Simulation summary

At the rev-vdW-DF2//r2SCAN+rVV10 level, MoF6 adsorbed on a full inhibitor layer of aniline (bound by aniline → C6H6N* + ½ H2; 2.0 per nm²) on clean (110) facet of W (1.48 nm² surface unit cell) (remark: not checked against measurements) shows an adsorption energy of the intact molecule, negative when bound of -3.64 eV.
According to rev-vdW-DF2//r2SCAN+rVV10, MoO2Cl2 adsorbed on a full inhibitor layer of butylphosphonic acid (bound by BuPO3H2 → PC4H10O3* + ½ H2; 5.6 per nm²), less one molecule per cell, on clean TiN(100) (1.78 nm² surface unit cell) (remark: not checked against measurements; the adsorbed precursor is ionized, so this holds only at about one per cell) has an adsorption energy of the intact molecule, negative when bound of -0.58 eV.
According to optB88-vdW//r2SCAN+rVV10, tetrakis(ethylmethylamido)hafnium adsorbed on a full inhibitor layer of 3-hexyne (bound by hexyne → C6H9* + ½ H2; 2.7 per nm²), less one molecule per cell, on clean (111) facet of Cu (1.48 nm² surface unit cell) (remark: not checked against measurements) has an adsorption energy of the intact molecule, negative when bound of -1.31 eV.
At the rev-vdW-DF2//r2SCAN+rVV10 level, (cyclopentadienyl)tris(dimethylamido)hafnium adsorbed on a full inhibitor layer of butylamine (bound by BuNH2 → C4H11N*; 1.7 per nm²) on amorphous Si3N4 surface with 4.3 NH2 nm⁻² and 4.3 NH nm⁻² (1.16 nm² surface unit cell) (remark: not checked against measurements; one patch of a glass that a learned potential made; the slab has a lower form) shows an adsorption energy of the intact molecule, negative when bound of -0.94 eV.
At the ωB97M-V//r2SCAN+rVV10 level, H2 adsorbed on methylated amorphous SiO2 (a model of SiOCH), with 2.8 Si-CH3 and 1.4 OH per nm², carrying the product of O-H* + RuCp2 → O-Ru(C5H5)* + CpH (1.45 nm² surface unit cell) (remark: not checked against measurements; one patch of a glass that a learned potential made; the slab may have a lower form) shows an adsorption energy of the intact molecule, negative when bound of -0.46 eV.
According to optB88-vdW//r2SCAN+rVV10, tricarbonyl(2,3-dimethylbutadiene)ruthenium adsorbed on a full inhibitor layer of aniline (bound by aniline → C6H6N* + ½ H2; 1.9 per nm²) on clean (0001) facet of Ru (1.57 nm² surface unit cell) (remark: not checked against measurements; it binds more strongly between the inhibitors) has an adsorption energy of the intact molecule, negative when bound of -0.94 eV.
At the ωB97M-V//r2SCAN+rVV10 level, tricarbonyl(trimethylenemethane)ruthenium adsorbed on a full inhibitor layer of aniline (bound by aniline + OH* → C6H6N* + H2O; 4.2 per nm²) on a-HfO2 with a surface OH coverage of 6.7 per nm² (1.19 nm² surface unit cell) (remark: not checked against measurements; one patch of a glass that a learned potential made) shows an adsorption energy of the intact molecule, negative when bound of -0.53 eV.
At the HSE06-D3(BJ)//r2SCAN+rVV10 level, H2 adsorbed on a full inhibitor layer of butanal (bound by butanal + H* → C4H9O*; 3.0 per nm²) on hydroxylated monoclinic ZrO2 (-111) surface with a bridging OH density of 4.5 nm⁻² (1.33 nm² surface unit cell) (remark: r2SCAN+rVV10 missed its lab check on layers' densities and losses; the reference surface relaxed to a lower form) shows an adsorption energy of the intact molecule, negative when bound of -0.12 eV.